Calculated properties

formula; system; theory; remark; result
otherwise H-covered Si(001)-2×1; "reaction SiHCl* → Si* + HCl(g) (elimination from an adsorbed fragment; the group's Cl leaves with one of its own H atoms) bridging the two atoms of one dimer (Si and Si), 2.36 nm² cell"; HSE06-D3(BJ)//r²SCAN+rVV10 with a ωB97M-V cluster correction; not checked against measurements; "activation energy 2.76 eV; activation energy of the reverse reaction starting from the adsorbed products 0.48 eV"
amorphous Si3N4 film surface with NH2 and NH site densities of 4.3 and 4.3 nm⁻², respectively; reaction NH2* + imidazole → N2C3H3* + NH3, 1.16 nm² cell; rev-vdW-DF2//r²SCAN+rVV10; "r2SCAN+rVV10 missed its lab check on barriers; its edge-sharing tetrahedra may be unusually reactive; one patch of a glass that a learned potential made; other bonds change too; the slab has a lower form"; "activation energy from the adsorbed state 1.63 eV; energy of the transition state with respect to the separated reactants 0.73 eV"
clean Si0.5Ge0.5(001)-2×1, strained to the lattice of Si (−2.0%); reaction Ge (adatom) + Si (top layer) → Ge (top layer) + Si (adatom) (an adatom's exchange into the top layer), 2.36 nm² cell; RPBE//r²SCAN+rVV10; "not checked against measurements; one random arrangement of the alloy"; "activation energy 1.10 eV; reverse barrier 0.76 eV"
amorphous La2Si2O7; reaction Si-O + H2O → Si-OH + H-O of one molecule with one Si-O bond, at one 1.61 Å bond picked for a low transition state, with the attacked Si bonded to 4 O, and the leaving O to 1 Si and 2 La at angles of 115° and 144° to the bond; rev-vdW-DF2 on r²SCAN+rVV10 geometries; "barely checked against measurements; a learned potential made the glass; other bonds change too; probably about 0.2 eV too low, to judge by coupled cluster on molecules; the search is unsure in glasses with a metal; the highest of 2 saddles; includes the molecule's move from another atom, where it may react more easily; the attacked bond doesn't fully break"; barrier height from the molecule's lowest-energy configuration adjacent to the bond 0.43 eV
amorphous SiO2 with 4.1 OH per nm²; reaction O-H* + Si(nPr)Cl3 → O-Si(nPr)Cl2* + HCl (first ligand exchange), 1.45 nm² cell; ωB97M-V//r²SCAN+rVV10 with a CCSD(T) cluster correction; "r2SCAN+rVV10 missed its lab check on barriers; a higher saddle may lie on the way; one patch of a glass that a learned potential made"; "activation barrier relative to the adsorbed state 1.42 eV; E_TS − E(separated reactants) 0.57 eV; activation energy of the reverse reaction starting from the adsorbed products 1.30 eV; energetic span δE, max(E_j − E_i) with state j after state i, desorption included 1.42 eV"
bare (111) facet of bixbyite-structured In2O3; ligand transfer O* + SF4 → O-SF3* + F*, which hands F to a top In atom (originally bonded to 5 O), 1.78 nm² cell; rev-vdW-DF2//r²SCAN+rVV10; "not checked against measurements; a lower path may exist; the ligand ends on another atom"; "activation barrier relative to the adsorbed state 0.16 eV; E_TS − E_separated reactants -0.62 eV; maximum energy climb along the reaction path, from any state to a later one 0.16 eV"
otherwise H-terminated Ge(001)-(2×1); reaction Cl* + H* → HCl(g) (recombinative desorption) at the two atoms of one dimer (Ge-Cl and Sn-H), 2.56 nm² cell; HSE06-D3(BJ)//r²SCAN+rVV10 with a ωB97M-V cluster correction; r2SCAN+rVV10 missed its lab check on barriers; "activation energy 1.87 eV; activation energy of the reverse reaction starting from the adsorbed products 0.38 eV; energetic span δE, max(E_j − E_i) with state j after state i, desorption included 1.87 eV"
α-Al2O3(0001), hydroxylated, 15.3 bridging OH groups/nm²; "reaction O-AlMe2* + H2O → O-AlMe(OH)* + CH4 (co-reactant's ligand exchange; following O-H* + AlMe3 → O-AlMe2* + CH4; the grafted Al is bonded to one O and one OH of the surface), 1.37 nm² cell"; ωB97M-V//r²SCAN+rVV10; r2SCAN+rVV10 missed its lab check on barriers; "activation barrier relative to the adsorbed state 0.63 eV; E_TS − E(separated reactants) -0.02 eV; activation energy of the reverse reaction starting from the adsorbed products 1.73 eV"
amorphous Si2N2O surface terminated with 1.7 NH2, 3.4 OH and 3.4 NH groups per nm²; reaction N-H* + PH2(tBu) → N-PH2* + isobutane (PH2(tBu) = (tert-butyl)phosphine), 1.18 nm² cell; ωB97M-V//r²SCAN+rVV10; "r2SCAN+rVV10 missed its lab check on barriers; its edge-sharing tetrahedra may be unusually reactive; one patch of a glass that a learned potential made; the slab has a lower form"; "activation energy from the adsorbed state 3.34 eV; energy of the transition state with respect to the separated reactants 2.77 eV"
clean Si0.25Ge0.75(001) surface with (2×1) periodicity; reaction Si2H6(g) → Si2H5* + H* (dissociative adsorption) at the two atoms of one dimer (bare Si and bare Si), 2.51 nm² cell; rev-vdW-DF2//r²SCAN+rVV10; "r2SCAN+rVV10 missed its lab check on barriers; one random arrangement of the alloy"; "activation barrier relative to the adsorbed state 0.20 eV; E_TS − E(separated reactants) -0.24 eV; reverse barrier 1.94 eV; overall barrier height, largest energy difference between any state and a later, higher one 0.20 eV"
model native oxide of Mo: a-MoO3, 4.1 OH nm⁻²; reaction OH* + EtOH → OEt* + H2O (EtOH = ethanol), 1.46 nm² cell; HSE06-D3(BJ)//r²SCAN+rVV10; "r2SCAN+rVV10 missed its lab check on barriers; one patch of a glass that a learned potential made"; "activation energy from the adsorbed state 0.91 eV; energy of the transition state with respect to the separated reactants -0.15 eV"
mixed OH- and H-terminated Ge(100)-(2×1), one of each on every dimer, OH all on one side of the dimer row; reaction O-H* + WF6 → O-WF5* + HF (first ligand exchange), 1.28 nm² cell; HSE06-D3(BJ)//r²SCAN+rVV10; r2SCAN+rVV10 missed its lab check on barriers; "activation barrier relative to the adsorbed state 0.81 eV; E_TS − E(separated reactants) 0.00 eV; activation energy of the reverse reaction starting from the adsorbed products 1.40 eV; energetic span δE, max(E_j − E_i) with state j after state i, desorption included 0.81 eV"
amorphous Ta2O5 with 4.7 OH per nm²; reaction O-H* + AlMe3 → O-AlMe2* + CH4 (first ligand exchange), 1.27 nm² cell; RPBE//r²SCAN+rVV10; "r2SCAN+rVV10 missed its lab check on barriers; one patch of a glass that a learned potential made"; "activation barrier relative to the adsorbed state 0.09 eV; E_TS − E(separated reactants) -0.40 eV; activation energy of the reverse reaction starting from the adsorbed products 1.53 eV"
Ru(0001), with a quarter layer of O in hcp hollows (2×2); reaction RuCp2 → Ru(C5H5)* + C5H5* (dissociative adsorption), 1.01 nm² cell; RPBE//r²SCAN+rVV10; "r2SCAN+rVV10 missed its lab check on barriers; a higher saddle may lie on the way; the saddle covers only part of the step"; "activation barrier relative to the adsorbed state 1.78 eV; E_TS − E(separated reactants) 2.20 eV; reverse barrier 0.55 eV; overall barrier height, largest energy difference between any state and a later, higher one 2.20 eV"
otherwise adsorbate-free GaN(10-10) surface; reaction Cl* + H* → HCl(g) (recombinative desorption) at two top atoms that surface each other across a trough (Ga-Cl and N-H), 1.32 nm² cell; HSE06-D3(BJ)//r²SCAN+rVV10; "r2SCAN+rVV10 missed its lab check on barriers; no saddle was found"; activation energy 2.95 eV
otherwise H-covered 4H-SiC(0001); "reaction N2(g) → N2* (addition to dangling bonds; one N atom bonds to each site) at two neighbouring top atoms (bare Si and bare Si), 0.98 nm² cell"; RPBE//r²SCAN+rVV10; "r2SCAN+rVV10 missed its lab check on barriers; a spin crossing wasn't calculated; its electronic state is in doubt"; "activation barrier relative to the adsorbed state 0.01 eV; E_TS − E(separated reactants) 0.26 eV; reverse barrier 0.46 eV; overall barrier height, largest energy difference between any state and a later, higher one 0.26 eV"
clean AlN(0001)-2×2 with Al adatoms; "reaction N2H4(g) → N2H3* + H* (dissociative adsorption; N2H3 goes to the Al rest atom and H to the Al adatom) at an adatom and the nearest rest atom (bare Al and bare Al), 1.00 nm² cell"; rev-vdW-DF2//r²SCAN+rVV10; r2SCAN+rVV10 missed its lab check on barriers; "activation barrier relative to the adsorbed state 0.63 eV; E_TS − E(separated reactants) -1.27 eV; reverse barrier 1.14 eV"
Si-rich a-SiN:H with 13 at.% H (Si52N56H16 model); reaction Si-N + H2 → Si-H + H-N of one molecule with one Si-N bond, at the bond with the lowest transition state found; rev-vdW-DF2 on r²SCAN+rVV10 geometries; "barely checked against measurements; the glass is a bond-switching model; probably about 0.2 eV too low, to judge by coupled cluster on molecules"; barrier height from the molecule's lowest-energy configuration adjacent to the bond 1.44 eV
fluorinated wurtzite ZnO(10-10) with 11.9 F/nm²; ligand transfer F* + Ga(CH3)3 → CH3* + GaF(CH3)2, which hands CH3 to a top Zn atom (originally bonded to 4 F and 1 O), 1.34 nm² cell; RPBE//r²SCAN+rVV10; "r2SCAN+rVV10 missed its lab check on barriers; a higher saddle may lie on the way; a lower path may exist; the barrier may be largely the molecule's release from another site; the surface is metastable, as it has a lower form"; "activation barrier relative to the adsorbed state 0.23 eV; E_TS − E_separated reactants 0.63 eV; E_a,rev (from the adsorbed products) 0.45 eV; highest overall barrier between any state and a later state, with the desorption step counted 0.63 eV"
amorphous HfO2 with 6.7 OH per 100 Å² of surface; reaction PCl3 → PCl2* + Cl*, 1.19 nm² cell; rev-vdW-DF2//r²SCAN+rVV10; "r2SCAN+rVV10 missed its lab check on barriers; an unconfirmed saddle; one patch of a glass that a learned potential made; other bonds change too"; "activation energy from the adsorbed state 0.36 eV; energy of the transition state with respect to the separated reactants -0.32 eV"
amorphous Al3O3N; reaction Al-O + H2O → Al-OH + H-O of one molecule with one Al-O bond, at one 1.79 Å bond picked as typical, with the attacked Al bonded to 2 O and 2 N, and the leaving O to 3 Al at angles of 89° and 131° to the bond; r²SCAN+rVV10; "barely checked against measurements; a learned potential made the glass; other bonds change too; probably about 0.2 eV too low, to judge by coupled cluster on molecules; the search is unsure in glasses with a metal; includes the molecule's move from another atom, where it may react more easily; the attacked bond doesn't fully break"; barrier height from the molecule's lowest-energy configuration adjacent to the bond 0.63 eV
Si(001)-(2×1):H with one As atom immediately below the reaction site, which is itself not part of the H coverage; reaction SiHCl3(g) → SiHCl2* + Cl* (dissociative adsorption) at the two atoms of one dimer (bare Si and bare Si), 2.36 nm² cell; rev-vdW-DF2//r²SCAN+rVV10; r2SCAN+rVV10 missed its lab check on barriers; "activation barrier relative to the adsorbed state 0.28 eV; E_TS − E(separated reactants) -0.11 eV; reverse barrier 1.43 eV; overall barrier height, largest energy difference between any state and a later, higher one 0.28 eV"
hydrogen-free a-SiOC containing 9 at.% carbon (Si42C10O64 cell); reaction Si-C + H2 → Si-H + H-C of one molecule with one Si-C bond, at the bond with the lowest transition state found; r²SCAN+rVV10; "barely checked against measurements; the glass is a bond-switching model; probably about 0.2 eV too low, to judge by coupled cluster on molecules"; barrier height from the molecule's lowest-energy configuration adjacent to the bond 1.56 eV
bare TiN(100); reaction AlMe2(OiPr) → AlMe2* + OiPr* (AlMe2(OiPr) = isopropoxodimethylaluminium), 1.16 nm² cell; rev-vdW-DF2//r²SCAN+rVV10; r2SCAN+rVV10 missed its lab check on barriers; "activation energy from the adsorbed state 1.98 eV; energy of the transition state with respect to the separated reactants -0.46 eV"